DFT results

low-density amorphous InGaZnO₄ (5.53 g/cm³), In atom (bonded to 5 O at 2.01 to 2.20 Å), defect-free, melt-quenched sample 4
functional: r2SCAN
remark: such values missed their lab check, which had only other elements; a learned potential made the glass
quadrupole coupling C_Q of ¹¹⁵In: -139 MHz
field-gradient asymmetry η: 0.47